Calculated properties

HSE06+D3(BJ) run on substitutional Mo on the Al site near the interface of amorphous Al2O3 on monolayer MoS2, 2.3 Å from interface 1 in a-Al2O3, coordinated by 4 O (remark: one site in one model; this method missed its lab check) finished: isotropic Mo-95 hyperfine coupling of the atom with the most spin (charge state +1) = 97.9 MHz